DFT results

compound, system, theory, remark, result
a-InZnO (In:Zn = 1:5), "In atom (bonded to 4 O; 3.25 Å from the defect) at an O vacancy with one H 4.0 Å away (charge -1; as H on metal; the missing O was bonded to 4 Zn; the metals nearest to the vacant site are In at 1.9 Å, Zn at 2.0 Å, Zn at 2.0 Å, Zn at 2.0 Å and In at 3.2 Å)", DFT-r2SCAN, "such values missed their lab check, which had only other elements; a learned potential made the glass; it may ionize in a larger cell; metals trap two of the electrons, and in HSE06 such forms are almost never as stable as charge +1", ¹¹⁵In quadrupolar coupling constant C_Q 164 MHz; asymmetry η_Q of the quadrupole coupling tensor 0.48
amorphous phase of In-Ga-Zn-O with 2:1:3 cation stoichiometry, "In atom (bonded to 6 O at 2.11 to 2.24 Å), quenched sample no. 3, free of defects", DFT-r2SCAN, "such values missed their lab check, which had only other elements; a learned potential made the glass", ¹¹⁵In quadrupolar coupling constant C_Q -172 MHz; asymmetry η_Q of the quadrupole coupling tensor 0.67
a-InZnO (In:Zn = 1:2), "In atom (bonded to 5 O; to 6 O without the defect; 3.88 Å from the defect) at interstitial H (charge +1; as a hydroxyl; nearest metals Zn at 2.5 Å, Zn at 2.5 Å, Zn at 2.7 Å, Zn at 2.7 Å and In at 2.8 Å)", LAK on r2SCAN geometries, "such values missed their lab check, which had only other elements; a learned potential made the glass", ¹¹⁵In quadrupolar coupling constant C_Q 217 MHz
amorphous In-Zn oxide (In:Zn = 2:1), "In atom (bonded to 6 O; 3.18 Å from the defect) at an O vacancy holding two H (charge 0; as two H on metals; the missing O was bonded to 4 In; nearest metals In at 1.9 Å, In at 2.1 Å, In at 2.4 Å, In at 2.6 Å and In at 3.4 Å)", LAK on r2SCAN geometries, "such values missed their lab check, which had only other elements; a learned potential made the glass", ¹¹⁵In quadrupolar coupling constant C_Q -140 MHz